Simulation summary

At the r2SCAN + T-matrix and Boltzmann transport level, lanthanum replacing silicon (La_Si) in 3C-SiC (charge state -1, free-carrier scattering neglected, defect concentration 1 × 10²⁰ cm⁻³) (remark: this method missed its lab check on dopants that give free carriers; may not be converged in the phonon mesh) shows a κ_lat at 300 K with the defects modeled as pure mass disorder of 197 W/(m·K).